{"formula": "orthorhombic Pd2B (101) contact on rhombohedral InF3 (01-12)", "xc": "r²SCAN+rVV10 with HSE06 band edges", "remark": "this method failed a lab check: a barrier's change between two metals on one substrate", "electron barrier [eV]": 1.05, "hole barrier [eV]": 5.39}
{"formula": "fcc Pt (100) contact on orthorhombic GeSe (100)", "xc": "r²SCAN+rVV10 with HSE06 band edges", "remark": "this method failed a lab check: a barrier's change between two metals on one substrate", "electron barrier [eV]": 0.645, "hole barrier [eV]": 0.687}
{"formula": "Fm-3m Ni(111) on P63mc GaN(0001)B, fit 2", "xc": "r²SCAN+rVV10 with HSE06 band edges", "remark": "this method failed a lab check: a barrier's change between two metals on one substrate", "electron barrier [eV]": 0.987, "hole barrier [eV]": 2.21, "lab value": "Ni on GaN: Schottky barrier for electrons 0.95 eV (n-type), Schottky barrier for holes 2 eV (p-type)"}
{"formula": "1L ZrS2 on an As (0001) electrode", "xc": "r²SCAN+rVV10 with HSE06 band edges", "remark": "this method failed a lab check: a barrier's change between two contacts, against spectra", "electron barrier [eV]": 0.277, "hole barrier [eV]": 1.71}